The reaction O-H* + Si(nPr)Cl3 → O-SiCl3* + C3H8 (first ligand exchange) on α-cristobalite SiO2(101) surface with a single-silanol density of 4.9 nm⁻² (1.63 nm² cell) was studied in r²SCAN+rVV10, where its Bader charge of the reacting O atom at the transition state equals -1.59 e, its Bader charge of the reacting H atom at the transition state equals 0.50 e, its Bader charge of the reacting Si atom at the transition state equals 3.00 e and its Bader charge of the reacting C atom at the transition state equals -0.73 e.
The reaction O-H* + MoCl5 → O-MoCl4* + HCl at a full inhibitor layer of HCOOH (bound by HCOOH + OH* → CHO2* + H2O; 4.5 per nm²) on amorphous Al2O3 with 7.2 OH/nm² (1.11 nm² cell) was studied in r²SCAN+rVV10 (remark: an unconfirmed saddle; one patch of a glass that a learned potential made; other bonds change too; the slab has a lower form), where its Bader charge of the reacting O atom at the transition state equals -1.28 e, its Bader charge of the reacting H atom at the transition state equals 0.41 e, its Bader charge of the reacting Mo atom at the transition state equals 2.32 e and its Bader charge of the reacting Cl atom at the transition state equals -0.43 e.